Simulation summary

| Crystal | Symmetry | Case | Method | Remark | Isotropic hyperfine coupling constant of ¹⁷⁷Hf [MHz] | ¹⁷⁷Hf dipolar HFC A_dip (A∥ = A_iso + 2A_dip) [MHz] |
|---|---|---|---|---|---|---|
| monoclinic HfO2 | P21/c | S-S pair (SO–SO), charge +1, spin 1/2, on the O site with 3 Hf at a mean 2.08 Å and the O site with 3 Hf at a mean 2.08 Å, about C1 symmetry, nucleus: Hf with 6 O at 2.04 to 2.26 Å and 1 S at 2.60 Å, 2.6 Å from the atom with the most spin | PBEsol on HSE06 geometries | this charge is never the stable one; the isotropic part lacks core polarization | -5.05 | -0.23 |